First-principles data

The Ag_W defect in D019 Ir3W (1 of 6 replaced) was studied in GGA-PBEsol, where its density of states within about 0.4 eV of the Fermi energy equals 0.574 states/eV per atom.
Within LDA, an ultrathin sheet of MoNbS3Se in Cm (2-layer) is found to have a density of states within about 0.2 eV of the Fermi energy of 0.438 states/eV per atom and a max. atomic spin moment m_s of 0.001 μB.
Within HSE, Ni substituting for Nb (3-fold site) in Ba5Nb4O15 in P-3m1 (1 in 4) is found to have a substitution energy of 10.81 eV.
The Nb_Zr defect (site 3 of 3) in Zr5C3N2 in C2/m (1 of 15 replaced) was studied in r2SCAN+SOC (remark: doubtful: it includes the strain energy of another functional's geometry), where its substitution energy equals 1.30 eV.